First-principles data

Within r2SCAN+rVV10, the reaction [C4H9S]* + Ru(dmbd)(CO)3 → [C4H9S]Ru(dmbd)(CO)2* + CO (Ru(dmbd)(CO)3 = tricarbonyl(2,3-dimethylbutadiene)ruthenium) at a full inhibitor layer of butanethiol (bound by BuSH → C4H9S* + ½ H2; 5.7 per nm²) on clean Ru(0001) (1.57 nm² cell) (remark: not checked against measurements; from a constrained structure, not a true saddle) is found to have a transition-state energy (relative to the separated reactants) of 5.90 eV and an activation barrier (from the adsorbed state) of 6.40 eV.